DFT results

amorphous In-Zn oxide (In:Zn = 1:2), O atom (neighbours Zn at 1.97 Å (which has 4 O), Zn at 1.98 Å (4 O), Zn at 2.02 Å (4 O), In at 2.16 Å (6 O)), defect-free, quenched sample 3, 1 eV broadening, energy scale calibrated to ZnO's measured peak | r2SCAN with half a core hole (remark: such values missed their lab check; a learned potential made the glass) | oxygen K-edge photoabsorption onset (defined by σ reaching 0.25 Mb): 531.76 eV | O K-edge absorption centroid position in the 528–548 eV window: 538.77 eV | oxygen K-edge absorption peak energy (1st of 3 peaks): 534.5 eV | hν at the 2nd of 3 O K-edge absorption maxima: 538.1 eV | position of the 3rd of 3 oxygen K-edge X-ray absorption peaks: 544.1 eV
otherwise clean Si(001)-2×1 with a top layer of Ge, reaction CH2* → CH* + H* (decomposition of an adsorbed fragment; the group's H moves to a surface Ge atom that is three or more bonds from its site) bridging neighbouring atoms of two dimers in one row (Ge and Ge), 2.36 nm² cell | transition-state theory on rev-vdW-DF2//r2SCAN+rVV10 (remark: r2SCAN+rVV10 missed its lab check on barriers; a state with two lone dangling bonds may have a lower, spin-polarized form; the surface rearranged as it relaxed) | decimal log of the per-second rate constant for surmounting the reaction barrier at 400 °C: -3.2 | decimal log of the per-second rate constant for surmounting the reaction barrier at 600 °C: 0.6 | decimal log of the per-second rate constant for surmounting the reaction barrier at 800 °C: 3.1 | decimal log of the per-second rate constant for surmounting the reaction barrier at 1000 °C: 4.7
initially clean Mo(110) with 14.3 H atoms added per nm², recoil ejection of Mo from the surface, kick along the outward normal to the Mo atom, which has 10 Mo-Mo and 3 Mo-H bonds to the surface and lies 1.08 Å below the highest atom, 0.84 nm² cell at 0 K, one trajectory after a recoil of 8.582 eV | r2SCAN molecular dynamics | backward pull on the Mo atom 13.97 fs into the trajectory: 2.98 eV/Å | backward pull on the Mo atom 27.17 fs into the trajectory: 2.41 eV/Å | backward pull on the Mo atom 42.57 fs into the trajectory: 2.44 eV/Å | backward pull on the Mo atom 57.97 fs into the trajectory: 2.53 eV/Å | backward pull on the Mo atom 77.77 fs into the trajectory: 2.29 eV/Å | backward pull on the Mo atom 104.17 fs into the trajectory: 1.59 eV/Å
reaction Ni(iPr-dad)2(g) + Al(CH3CH(CH2)CH3)3(g) → NiAl(s) + 2 iPr-dad(g) + 3 CH3C(CH2)CH3(g) + 3/2 H2(g), iPr-dad: 1,4-diisopropyl-1,4-diazabutadiene | RPBE//rev-vdW-DF2 (remark: this method missed its lab check, putting depositions too far uphill) | ΔE_rxn (electronic): -0.20 eV | Gibbs reaction energy at 200 °C, all gases at 1 bar each: -4.22 eV | Gibbs reaction energy at 300 °C, all gases at 1 bar each: -4.95 eV | Gibbs reaction energy at 400 °C, all gases at 1 bar each: -5.68 eV
hydroxylated alpha-phase Al2O3 (0001) with 15.3 × 10¹⁴ bridging OH groups per cm², Br atom (in AlBr; bonded to Al) of the adsorbed product of the step O-H* + O-AlBr2* → (O)2AlBr* + HBr (earlier: AlBr3 monomer binds at O-H and loses Br as HBr), coverage 0.73 per nm² | HSE06 ΔSCF on r2SCAN+rVV10 geometries (remark: its lab check passed, but had no case like this; the product may have lower forms) | BE(Br 3d5/2) relative to E_vac of the surface prior to adsorption (single-line experimental calibration): 73.23 eV
the reaction Ru(cymene)(chd)* → Ru(cymene)* + chd* on Ru(10-15) precovered with 11.8 H per nm², 1.69 nm² cell, chd: 1,3-cyclohexadiene, cymene: p-cymene | optB88-vdW//rev-vdW-DF2 (remark: the same calculation in rev-vdW-DF2 missed its lab check on clean surfaces' barriers; an adsorbate's ring lies on the surface, and has nearly left its metal; an adsorbed state may be short-lived; it may split as it lands; the barrier may be far too high, as the path may not begin at the reactant's lowest pose) | activation barrier relative to the adsorbed reactant: 0.28 eV
tetragonal (P42/nmc) ZrO2 with Sr on 3.12% of the cation sites, compensating vacancies on 1.56% of the O sites and uncompensated vacancies on 3.12% of the O sites, stress-free, one quasi-random Zr31SrO61 cell | r2SCAN+rVV10 | mean Z* of Sr: 2.60 e | mean Z* of Zr: 5.32 e | mean Z* of O: -2.74 e
clean (110) surface of tungsten, band of the skeletal bend at N bonded to two C and two W (mixed with the rock of CH3 bonded to N; the highest in wavenumber of 3 such; one mode per cell) at the reacting site after the step SiMe3(NMe2) → SiMe3* + NMe2*, 1.1 nm² cell | DFT (PBEsol) (remark: such values missed their lab check in r2SCAN+rVV10; the product may have lower forms) | vibrational frequency in the harmonic approximation: 502 cm-1
Si [Fd-3m], undissociated screw dislocation with interstitial Mg at its core,, Burgers vector 1/2⟨110⟩, line along ⟨110⟩, core structure: glide set, reconstructed with a double period, one defect per 15.4 Å of line | HSE06 on r2SCAN geometries (remark: not checked against measurements; an electronic state is unsure) | lowest-formation-energy charge state in the dislocation core, EF at midgap: 1 e | thermodynamically stable defect charge state in bulk, midgap Fermi level: 2 e | Fermi level above the bulk VBM at which the defect at the core changes between charge states +2 and +1: 0.51 eV | Fermi level above the bulk VBM at which the defect at the core changes between charge states +1 and 0: 0.74 eV | bulk defect level (+2/+1) above Ev: 0.92 eV
OH/H-terminated Ge(100)-(2×1) (one of each per dimer, all OH on the same side of the dimer row), O atom (in C5H2F6O2; bonded to H and C; accepting an H bond from O, donating an H bond to O) of reacted hexafluoroacetylacetone (enol) (turned into C5H3F6O3 (with OH from the slab, on Ge)), coverage 0.78 per nm² | r2SCAN on r2SCAN+rVV10 geometries (remark: other products may be lower) | Bader charge on O in the ground state: -1.21 e | Bader charge of O with the core hole (hole charge included): -0.78 e | core-hole-induced increase in the adsorbate's Bader electron count (overestimates CT): 0.18
m-ZrO2, N_{O}-Sr_{Zr} complex, charge +3, at a 3-fold site of O, C1 symmetry, local vibrational mode: the highest of 2 | PBEsol at r2SCAN's lattice (remark: its lab check passed, but had no case like this) | vibrational frequency in the harmonic approximation: 1239 cm-1
Cl-decorated Σ9 (114)[1-10] symmetric tilt grain boundary in fcc Ir, 0.8 solute atoms per nm² | DFT (PBEsol) (remark: the same calculation in r2SCAN missed its lab check; a lower structure may exist) | ΔE_seg of the lowest-energy segregation site vs. the most stable bulk Ir site (negative = favourable): -2.08 eV
cyclo[CCHCHCHCHCH] ligand loss from Ti(cyclo[CCHCHCHCHCH])(C6H6)* to give Ti(C6H6)* and cyclo[CCHCHCHCHCH]* on Si/Ti-terminated Ti5Si3(0001) | rev-vdW-DF2 (remark: this method puts whole depositions too far uphill; the program warned about an electronic state) | reaction energy for separately adsorbed reactants and products: 0.23 eV
gas-phase dissociative ionization e⁻ + HfF2(NMe2) → HfF2 + NMe2⁺ (rearranged) + 2 e⁻ | B2GP-PLYP-D3(BJ)//ωB97X-D3(BJ) (remark: not checked against measurements; the spin-orbit correction may lower a closed shell slightly too much) | reaction threshold energy from thermochemistry at 0 K: 9.75 eV
a-ZrSiO4, reaction Si-O + NH3 → Si-NH2 + H-O of one molecule with one Si-O bond, mean over 3 typical bonds | r2SCAN+rVV10 (remark: barely checked against measurements; a learned potential made the glass; probably about 0.2 eV too low, to judge by coupled cluster on molecules; the search is unsure in glasses with a metal; at some sites a higher saddle may lie on the way) | reaction barrier measured from the free molecule and the empty glass: 2.06 eV
gas-phase ligand exchange TiHCpCl2 + SiH4 → TiH2CpCl + SiH3Cl | r2SCAN-D4//ωB97X-D3(BJ) (remark: not checked against measurements) | ΔrH(298 K): 115.1 kJ/mol